Computed values

Q: What does DD-r²SCAN give for a magnesium–nitrogen defect pair (Mg_Si–N_C) in 4H-carborundum [P6₃mc, No. 186] (lowest-energy configuration for each charge state) (remark: not checked against measurements)?
A: The lowest principal value of the elastic dipole (positive if it expands the crystal) (charge -1, Fermi level at the valence band top) is 5.2 eV, the middle principal value of the elastic dipole (positive if it expands the crystal) (charge -1, Fermi level at the valence band top) is 6.1 eV and the highest principal value of the elastic dipole (positive if it expands the crystal) (charge -1, Fermi level at the valence band top) is 8.0 eV.